compound & case & theory & remark & E$_{a}$ from the adsorbed state [eV] & transition-state level, with the zero of energy at the separated reactants [eV] \\
\hline
amorphous HfO2 with 6.7 OH per nm² & reaction O-H* + HfCpCl3 → O-Hf(C5H5)Cl2* + HCl (HfCpCl3 = trichloro(cyclopentadienyl)hafnium), 1.19 nm² cell & optB88-vdW//r²SCAN+rVV10 & r2SCAN+rVV10 missed its lab check on barriers; from a constrained structure, not a true saddle; one patch of a glass that a learned potential made & 1.01 & -1.19 \\